Computed values

Compound, Space group, Method, Remark, Formation energy [eV/atom]
hexagonal Nb2Mn3Au, P6_3/mmc, PET-OMat-S (machine-learned potential), -, -0.08
monoclinic Mo5CrN6, C2/m, r²SCAN+rVV10, -, -0.42
cubic ScNbMnFe, P-43m, MACE-MPA-0 (machine-learned potential), -, -0.09
orthorhombic Fe4Pt3Ni, Pmmm, GAM, -, -0.22
tetragonal Cu2GaScS4, I-4, PBEsol, -, -0.89
CsHTe, P21/m, r2SCAN, -, -0.68
K2NiH4, I4/mmm, SCAN, doubtful: it includes the strain energy of another functional's geometry, -0.27
hexagonal SrAl2P2, P6_3/mmc, PET-OMAD-S+D3(BJ) (machine-learned potential), -, -0.72